First-principles data

| crystal | system | functional | remark | result |
|---|---|---|---|---|
| substrate-free HfO2 film 8 cation layers thick, cut parallel to the (110) plane of the monoclinic P21/c crystal | NH3 uptake: 1 per 38 Å² per face | r2SCAN+rVV10 | not checked against measurements | average nearest-neighbour bond length in cation plane 1 counted inwards from the surface (mean of upper and lower faces) 2.083 Å; average nearest-neighbour bond length in cation plane 2 counted inwards from the surface (mean of upper and lower faces) 2.123 Å; average nearest-neighbour bond length in cation plane 3 counted inwards from the surface (mean of upper and lower faces) 2.118 Å; average nearest-neighbour bond length in cation plane 4 counted inwards from the surface (mean of upper and lower faces) 2.124 Å |
| substrate-free Hf0.5Zr0.5O2 film with a thickness of 4 cation layers, cut parallel to the (101) plane of the polar Pca21 crystal | P ∥ c, alternating Hf/Zr planes, unpassivated | r2SCAN+rVV10 | not checked against measurements | average bond length in cation layer 1 from the positive polar surface 2.062 Å; average bond length in cation layer 2 from the positive polar surface 2.128 Å; average bond length in cation layer 3 from the positive polar surface 2.120 Å; average bond length in cation layer 4 from the positive polar surface 2.055 Å |
| a free-standing (-101) film of 8 cation layers cut from monoclinic (P21/c) ZrO2 | with 3 HF taken up on each face per 35 Å² cell | r2SCAN+rVV10 | not checked against measurements | average nearest-neighbour bond length in cation plane 1 counted inwards from the surface (mean of upper and lower faces) 2.107 Å; average nearest-neighbour bond length in cation plane 2 counted inwards from the surface (mean of upper and lower faces) 2.135 Å; average nearest-neighbour bond length in cation plane 3 counted inwards from the surface (mean of upper and lower faces) 2.140 Å; average nearest-neighbour bond length in cation plane 4 counted inwards from the surface (mean of upper and lower faces) 2.141 Å |